Computed values

With rev-vdW-DF2, we obtain for CHCHCHCHCCHC(ads) on Ru(10$\bar{1}$1) a d$_{min}$(C–Ru), adsorbate C to surface Ru of 2.00 angstrom and a largest C-C bond length inside the adsorbate of 1.47 angstrom.